Computed values

1. In2SnO5 (Cmcm): r2SCAN enthalpy of formation -1.8 eV per atom
2. wurtzite ZnO (P63mc): HSE06 enthalpy of formation -1.5 eV per atom [experiment: formation enthalpy = -348 kJ/mol (298 K)]
3. Hg3BeSe4 (I-42m): r2SCAN enthalpy of formation -0.4 eV per atom
4. Ir₇Ru₃ (C2/m, No. 12): r2SCAN enthalpy of formation 0.0 eV per atom